| Compound | Space group | System | Theory | Surface energy [J/m2] |
|---|---|---|---|---|
| CrReOF5·4H2O | P2_1 | (1 0 0) surface | r2SCAN+U+rVV10 | 0.64 |
| Ti2Ta3W | P-1 | (112) surface | r2SCAN | 2.48 |
| CsCoF6 | R-3m | (0 1 0) surface | r2SCAN | 0.13 |
| ZrFe6Sn6 | P6/mmm | (10-11) surface | r2SCAN | 1.06 |
| perovskite manganese titanate | - | (1 0 0) surface | r2SCAN | 1.24 |
| K3HP2O6F2 | Cc | (2 2 -1) surface | r2SCAN | 0.30 |
| Zr3GeO8 | I-42m | (110) surface | r2SCAN | 1.59 |
| NbNi15Sb4 | P4/mmm | (1 0 5) surface | r2SCAN | 1.77 |
| La3Th3Si4 | Amm2 | (1 1 3) surface | r2SCAN | 1.14 |
| Fe13Ge2 | P-1 | (1 1 0) surface | r2SCAN | 2.12 |
| Sc4TiN5 | C2/m | (1 0 1) surface | r2SCAN | 1.39 |
| KAg9Zn2 | I4_1/amd | (1 1 0) surface, alternative termination | r2SCAN | 0.78 |